DFT results

| Compound | Case | Functional | Remark | Result |
|---|---|---|---|---|
| an O vacancy near the interface of amorphous La2O3 on amorphous SiO2 | 3.3 Å into the amorphous SiO2 from interface 2, at a site bonded to 2 Si | HSE | one site in one model | total spin moment in charge state +1 1 Bohr magnetons; shortest Si-Si distance across the vacancy in charge state +1 3.92 Å; largest atomic Hirshfeld spin population, on Si, charge state +1 0.65 Bohr magnetons |
| Al on Si's site with added H near the interface of nitrided SiO2 on the polar faces of 4H-SiC | 5.8 Å into the 4H-SiC from interface 1, the Si face, (0001), of 4H-SiC against nitrided SiO2 | HSE | one site in one model | total spin moment in charge state -2 0.00 Bohr magnetons |
| an O vacancy with added 2 H near the interface of SiO2 on Si(001) (model 2) | 5.2 Å into the amorphous SiO2 from interface 1 | HSE | one site in one model | total spin moment in charge state 0 0.00 Bohr magnetons |
| O vacancy with 2 neighboring O replaced by 2 N, near the a-HfO2/a-Al2O3 interface | 0.1 Å into the amorphous Al2O3 from interface 1 | HSE | one site in one model | total spin moment in charge state +3 1 Bohr magnetons; largest atomic Hirshfeld spin population, on N, charge state +3 0.63 Bohr magnetons |
| a Si vacancy near the interface of SiO2 on relaxed Si0.25Ge0.75(001) | 1.0 Å into the Si0.25Ge0.75 from interface 1, at a site bonded to 1 Ge + 1 O + 2 Si | HSE | one site in one model | total spin moment in charge state +2 0.00 Bohr magnetons; shortest O-Si distance across the vacancy in charge state +2 1.67 Å |
| interstitial H near the pseudomorphic Al0.5Ga0.5N/GaN(0001) interface | 6.3 Å into the Al0.5Ga0.5N from interface 1, the Ga face, (0001), of GaN against Al0.5Ga0.5N, bonded to 1 Ga + 1 N at charge +1, bonded to 1 Al + 2 Ga at charge -1 | HSE | one site in one model; its depth differs with its charge | total spin moment in charge state -1 0.00 Bohr magnetons; shortest bond distance from the H atom, to a neighbouring Al, charge state -1 1.767 Å; IAO-based partial atomic charge on H at total charge -1 -0.28 e |
| B-substituted Ge dangling-bond site (two Ge and one O back-bonds) near the HfO2/Ge(001) interface | 0.3 Å into the Ge from interface 2, the lower (001) face of Ge against HfO2 | HSE | one site in one model | total spin moment in charge state -2 2 Bohr magnetons; shortest bond distance from the B atom, to a neighbouring Ge, charge state -2 1.993 Å; IAO-based partial atomic charge on B at total charge -2 -0.45 e; largest atomic Hirshfeld spin population, on B, charge state -2 1.01 Bohr magnetons |
| 4% biaxially tensile-strained free-standing ML 2H-MoS2 containing one F_S defect | - | HSE | such sites, shapes and spins missed their lab check | total spin moment, charge state +1 0.0 Bohr magnetons; nearest-neighbour F–Mo distance in charge state +1 2.25 Å; QB(F) at q = +1 -0.73 e; total spin moment, charge state 0 1 Bohr magnetons; nearest-neighbour F–Mo distance in charge state 0 2.15 Å; QB(F) at q = 0 -0.74 e |
| substitutional C on an O site with added H near the amorphous HfO2/amorphous InGaZnO4 interface | 1.0 Å into the amorphous InGaZnO4 from interface 2 | HSE | one site in one model | total spin moment in charge state +1 0.00 Bohr magnetons |
| an O vacancy near the interface of Al2O3 on In-terminated InP(001) | 3.3 Å into the amorphous Al2O3 from interface 2, the lower cation-terminated (001) face of InP against Al2O3, at a site bonded to 3 Al | HSE | one site in one model | total spin moment in charge state +1 1 Bohr magnetons; shortest Al-Al distance across the vacancy in charge state +1 2.81 Å; largest atomic Hirshfeld spin population, on Al, charge state +1 0.29 Bohr magnetons |
| a Ge vacancy near the interface of Al2O3 on Ge(001) | 7.6 Å into the Ge from interface 1, the upper (001) face of Ge against Al2O3, at a site bonded to 4 Ge | HSE | one site in one model | total spin moment in charge state -3 1 Bohr magnetons; shortest Ge-Ge distance across the vacancy in charge state -3 3.04 Å; largest atomic Hirshfeld spin population, on Ge, charge state -3 0.16 Bohr magnetons |
| one Ne atom on free-standing graphene with a trivacancy | at the transition state for passing through | r2SCAN+rVV10 | the spin state depends on the k-mesh | total m_spin 0.00 Bohr magnetons; max. antiparallel local moment (PAW sphere, absolute value) 0.14 Bohr magnetons; largest local magnetic moment (magnitude, within the PAW sphere) 0.59 Bohr magnetons |